According to r²SCAN, Y$_2$Ir$_4$InSn$_3$ (P-4m2) has a V$_{zz}$(Y) of 3.35 ×10²¹ V/m², an EFG asymmetry (Y) of 0.11, a V$_{zz}$(In) of -5.49 ×10²¹ V/m², an EFG asymmetry (In) of 0.00, a magnitude of C$_Q$(In) of 102 MHz and a highest zero-field quadrupole resonance frequency of the In nuclei of 17.1 MHz.
According to r2SCAN+rVV10, C$_5$H$_{14}$AsF$_3$O$_2$P$_2$ (P-1) has an avg. Bader charge (C) of -0.90 e, an avg. Bader charge (H) of 0.09 e, an avg. Bader charge (As) of 2.05 e, an avg. Bader charge (P) of 3.21 e, an avg. Bader charge (O) of -1.51 e and an avg. Bader charge (F) of -0.72 e.
According to r²SCAN, heptascandium decachloride (C2/m) has a formation enthalpy of -1.98 eV atom⁻¹.
According to r2SCAN+rVV10, SnH$_2$F$_4$ (Cc) has an electron effective mass at 9° from the a axis of 0.96 m_e, an electron m* (∥ b) of 1.7 m_e and an electron effective mass at 9° from the normal to the ab plane of 4.6 m_e.
At the r²SCAN level, HfTiCu2Si4 (P4mm) shows a volume of 14.3 Å3/atom.
According to r²SCAN, CaCoSi$_2$ (P2$_1$/m) has a L* value of 73, a color coordinate a* of 0.00, a CIE 1976 b* coordinate of 5 and a CIELAB chroma C* of 5.
According to r2SCAN+rVV10, BaAgScTe$_3$ (P2$_1$/m) has a theoretical minimum direct band gap with spin-orbit coupling of 0.47 eV.
At the r²SCAN level, TaPd$_4$In (C2/m) shows an In 5p orbital occupancy per atom of 2.2 and a barycentre of the filled part of the In 5p band referenced to the Fermi energy of -3.56 eV.
According to r2SCAN+rVV10, Sr$_2$Pd$_4$SnBi$_3$ (P-4m2) has a N(E$_F$) with SOC of 0.50 per eV per atom.
At the r2SCAN+rVV10 level, palladium diselenide (R-3m) shows a L* value of 79, a color coordinate a* of 0.00, a CIE 1976 b* coordinate of -2 and a CIELAB chroma C* of 2.
According to r2SCAN+rVV10, C$_5$H$_8$N$_4$OS (P2$_1$/c) has an average Bader volume of C of 8.4 Å3, an average Bader volume of H of 4.1 Å3, an average Bader volume of O of 16.7 Å3, an average Bader volume of N of 15.1 Å3 and an average Bader volume of S of 26.9 Å3.
At the r2SCAN+rVV10 level, Sb$_4$PTe$_7$ (P-3m1) shows a volume-normalized absorption cross section of a small nanosphere in water (400–700 nm) of 6.8 μm²/μm³ and a volume-normalized absorption cross section of a small nanosphere in water (700–1350 nm) of 1.7 μm²/μm³.